Simulation summary

compound, system, functional, remark, "Rh 3d5/2 BE (vs. EF, one-point calibration to experiment) [eV]", Rh 3d5/2 core-level shift with respect to the substrate line [eV], "Rh 3d5/2 CLS in the initial-state approximation, relative to the substrate peak [eV]", final-state contribution to the Rh 3d5/2 core-level shift relative to the substrate peak [eV]
bare Rh(111) surface, "surface Rh atom (bonded to 9 Rh, and to Si of the adsorbate; 0.1 Å above the adsorbate-free surface's top heavy atom; one of 3 alike) beside reacted SiI4 (split into ISi (on Rh) and 3 × I (on Rh)), adsorbed at a surface density of 1.01 × 10¹⁴ per cm²", r2SCAN ΔSCF on r2SCAN+rVV10 geometries, "its lab check passed, but had no case like this; other products may be lower", 306.90, -0.32, -0.52, 0.20